Calculated properties

With TM, we obtain for YSc2InN4 (Pmmm) (ε_biax = +1.5% in the (010) plane) an energy relative to the unstrained cell of 6.102 meV/atom and a mean in-plane stress, positive in tension of 5.321 GPa.